DFT results

When Mg$_3$AgIn (space group Pm-3m) is calculated with DFT-r2SCAN, the imaginary part of the dielectric constant due to interband transitions at 3 eV is 5.9 and the imaginary part of the dielectric constant due to interband transitions at 5 eV is 1.2.